{"compound": "Al3 Ga1 S4 Te2", "space_group": "Cm, #8", "method": "DFT (r2SCAN)", "mean distance between the aluminum site and the 4 closest atoms [Å]": 2.386}
{"compound": "C7H3F2As", "space_group": "P21/m", "method": "HSE06+D3", "d_min(As–first shell) [Å]": 1.654, "largest As–ligand distance in the first coordination shell [Å]": 1.654}